Task: estimate the r²SCAN result for the (11-20) surface of SrZrO2 in R3m (3.6 Å film).
Answer: avg. NN distance rNN 2.186 Å, slab thickness between the outermost nuclei 2.240 Å and minimum interatomic distance 2.071 Å

Q: What does PBEsol give for tetragonal CoNiSi4(101) in #123 (9.2 Å thick film)?
A: The avg. NN distance rNN is 2.288 Å, the slab thickness between the outermost nuclei is 7.616 Å and the minimum interatomic distance is 2.261 Å.

Task: estimate the PBEsol result for rhombohedral PbSiGe2(11-20) in #160 (6.2 Å thick film).
Answer: avg. NN distance rNN 2.529 Å, slab thickness between the outermost nuclei 5.095 Å and minimum interatomic distance 2.430 Å

Task: estimate the PBEsol result for the (11-20) surface of Ga4P2AsSb in R3m (4.0 Å film).
Answer: avg. NN distance rNN 2.362 Å, slab thickness between the outermost nuclei 3.054 Å and minimum interatomic distance 2.285 Å

Q: What does PBE give for orthorhombic Ti2HfCN2(010) in #71 (8.9 Å thick film)?
A: The avg. NN distance rNN is 2.119 Å, the slab thickness between the outermost nuclei is 6.697 Å and the minimum interatomic distance is 2.019 Å.

Task: estimate the PBEsol result for trigonal GaAlP2(11-20) in #156 (7.7 Å thick film).
Answer: avg. NN distance rNN 2.321 Å, slab thickness between the outermost nuclei 6.176 Å and minimum interatomic distance 2.294 Å

Q: What does PBEsol give for orthorhombic TiPtNiAl3(010) in #38 (7.8 Å thick film)?
A: The avg. NN distance rNN is 2.582 Å, the slab thickness between the outermost nuclei is 6.097 Å and the minimum interatomic distance is 2.444 Å.

Task: estimate the PBE+D3(BJ) result for a 2D sheet of monoclinic SnSSe in #8 (1 monolayer).
Answer: avg. NN distance rNN 2.624 Å, separation of the outermost nuclei along the surface normal 3.254 Å, lattice parameter along the a axis 3.741 Å and unit cell dimension b 19.40 Å

Task: estimate the rev-vdW-DF2 result for a 2D sheet of tetragonal BiMoN3 in #99 (1 monolayer).
Answer: avg. NN distance rNN 1.962 Å, separation of the outermost nuclei along the surface normal 3.506 Å and lattice parameter along the a axis 3.972 Å

Q: What does r²SCAN give for orthorhombic Nb2AsP(010) in #44 (11.9 Å thick film)?
A: The avg. NN distance rNN is 2.530 Å, the slab thickness between the outermost nuclei is 10.42 Å and the minimum interatomic distance is 2.467 Å.

Q: What does PBEsol give for the (110) surface of Zr2PtZn in P4mm (7.1 Å film)?
A: The avg. NN distance rNN is 2.705 Å, the slab thickness between the outermost nuclei is 4.969 Å and the minimum interatomic distance is 2.600 Å.

Task: estimate the PBEsol result for hexagonal tungsten disilicide(0001) in #180 (6.6 Å thick film).
Answer: avg. NN distance rNN 2.520 Å, slab thickness between the outermost nuclei 4.545 Å and minimum interatomic distance 2.436 Å